Simulation summary

At the DFT (r2SCAN) level, interstitial hydrogen in amorphous InGaZnO4 (q = -1, hydroxyl, r(O–Ga) = 1.86 Å, r(O–In) = 2.14 Å, r(H···O) = 1.93 Å for the next-nearest O) (remark: a learned potential made the glass; this method's wavenumbers just missed their lab check) shows an O-H stretching mode frequency (harmonic) of 3415 cm-1, an O–H bond length of 0.982 angstrom and a Bader charge of H of 0.63 e.